tetragonal dizirconium silicide (101) surface (I4/mcm, tetragonal), 4.1-Å-thick slab by GGA-PBEsol -> E_vac − EF 3.52 eV
chalcopyrite SnBeAs2, Si on the Sn site, 1 of 8 replaced by r²SCAN -> lattice parameter along the a axis 5.584 Å, lattice parameter c 11.20 Å, mean distance between the dopant and its 4 nearest neighbours 2.409 Å, atomic volume change ΔΩ/Ω0 -1.878 %